Computed values

orthorhombic BaFe2O4 [Pmna]; r²SCAN+U; density 4.80 g/cm³; energy above competing phases 101 meV/atom [expt.: BaFe2O4 (hexagonal, P63/mmc): density 4.78 g/cm³ (298 K, X-ray)]
Mn3Fe3Si2 [I213]; PBE; volume 11.5 Å³ per atom
rhombohedral VI3 [R-3]; r²SCAN+rVV10; volume 34.3 Å³ per atom
LiCaAlP2 [Cmc21]; HSE06; calculated band gap 1.57 eV
hexagonal ScBeSi [P-62m]; r2SCAN; volume 14.7 Å³ per atom
monoclinic Na2V4O11 [C2/m]; r²SCAN+rVV10; net magnetic moment 0.00 μB per atom
monoclinic Si4BiAs5 [Cm]; HSE06; calculated band gap 1.37 eV
tetragonal TaMnNi2 [I-4m2]; PBE; formation energy -0.16 eV per atom